* triclinic C$_{10}$H$_{11}$Cl$_{4}$CuN$_{3}$ (#2): r²SCAN+rVV10 NN N–H separation 1.03 Å, NN C–H separation 1.08 Å, NN C–N separation 1.35 Å, NN H–Cl separation 2.02 Å, NN Cu–Cl separation 2.24 Å
* monoclinic chromium titanium oxide CrTiO$_{4}$ (#14): r²SCAN+U NN Cr–O separation 1.89 Å, NN Ti–O separation 1.94 Å
* C8H12FNO4S (P-1): r²SCAN+rVV10 NN H–O separation 0.97 Å, NN C–H separation 1.08 Å, NN C–O separation 1.25 Å, NN C–N separation 1.34 Å, NN O–S separation 1.43 Å, NN S–F separation 1.59 Å
* Hf2IrPd (Cmcm): r2SCAN meta-GGA NN Hf–Ir separation 2.65 Å, NN Hf–Pd separation 2.78 Å
* cubic SnHg$_{7}$P$_{4}$Br$_{6}$ (#198): r²SCAN+rVV10 distance between nearest phosphorus atoms 2.18 Å, NN Hg–P separation 2.38 Å, NN Sn–Br separation 2.73 Å, NN Hg–Br separation 3.00 Å
* LiPrPtSn (F-43m): r2SCAN meta-GGA NN Li–Pr separation 2.98 Å, NN Li–Sn separation 2.98 Å, NN Pr–Pt separation 2.98 Å
* hexagonal intermetallic Mg$_{3}$RhAu$_{2}$In$_{3}$ (#189): r2SCAN meta-GGA NN Rh–In separation 2.70 Å, NN Au–In separation 2.82 Å, NN Mg–Au separation 2.93 Å
* Y3RhSi2 (Pnma): r2SCAN meta-GGA NN Rh–Si separation 2.50 Å, NN Y–Rh separation 2.83 Å
* tetragonal bismuth platinum indium oxide BiPtInO$_{6}$ (#102): r2SCAN meta-GGA NN Pt–O separation 2.00 Å, NN Bi–O separation 2.13 Å, NN In–O separation 2.13 Å
* tetragonal barium cerium silver sulfide BaCe$_{2}$AgS$_{5}$ (#140): r2SCAN meta-GGA NN Ag–S separation 2.47 Å, NN Ce–S separation 2.71 Å, NN Ba–S separation 3.43 Å
* triclinic C$_{14}$H$_{8}$CuF$_{4}$O$_{5}$ (#2): r²SCAN+rVV10 NN H–O separation 0.97 Å, NN H–C separation 1.08 Å, NN C–O separation 1.25 Å, NN C–F separation 1.34 Å, distance between nearest carbon atoms 1.38 Å, NN Cu–O separation 1.96 Å
* trigonal LuBaIO$_{6}$ (#149): r2SCAN meta-GGA NN I–O separation 1.89 Å, NN Lu–O separation 2.21 Å, NN Ba–O separation 2.72 Å
* Hf2AuAl2 (C2/m): r2SCAN meta-GGA NN Au–Al separation 2.49 Å, NN Hf–Al separation 2.81 Å
* orthorhombic CuGeO$_{3}$: r²SCAN+U+rVV10 NN Ge–O separation 1.74 Å, NN Cu–O separation 1.94 Å
* CdZnAsCl (R3m): r²SCAN+rVV10 NN Zn–As separation 2.39 Å, NN Cd–As separation 2.52 Å, NN Cd–Cl separation 2.70 Å
* triclinic cesium bismuth mercury bromide CsBiHg$_{2}$Br$_{8}$ (#2): r²SCAN+rVV10 NN Hg–Br separation 2.55 Å, NN Bi–Br separation 2.84 Å, NN Cs–Br separation 3.60 Å
* PbGa4S7 (Pc): r2SCAN meta-GGA NN Ga–S separation 2.23 Å, NN Pb–S separation 2.76 Å
* IrZnBa3O6 (C2/c): r2SCAN meta-GGA NN Ir–O separation 2.00 Å, NN Zn–O separation 2.04 Å, NN Ba–O separation 2.58 Å
* tetragonal potassium radium uranium oxide K$_{2}$RaU$_{2}$O$_{7}$ (#139): r²SCAN+U NN U–O separation 1.97 Å, NN K–O separation 2.63 Å, NN Ra–O separation 3.00 Å
* hexagonal lanthanum nickel antimonide LaNiSb (#187): r2SCAN meta-GGA NN Ni–Sb separation 2.53 Å, NN La–Sb separation 3.32 Å
* NpOCl3 (P42/mnm): r²SCAN+rVV10 NN Np–O separation 2.03 Å, NN Np–Cl separation 2.47 Å
* hexagonal nickel zinc germanide Ni$_{6}$ZnGe (#187): r2SCAN meta-GGA distance between nearest nickel atoms 2.47 Å, NN Ni–Zn separation 2.49 Å, NN Ni–Ge separation 2.50 Å
* cubic cesium silver scandium chloride Cs$_{2}$AgScCl$_{6}$ (#225): r²SCAN+rVV10 NN Sc–Cl separation 2.49 Å, NN Ag–Cl separation 2.70 Å, NN Cs–Cl separation 3.67 Å
* BaPt6Al12 (R-3m): r2SCAN meta-GGA NN Pt–Al separation 2.52 Å, NN Ba–Al separation 3.32 Å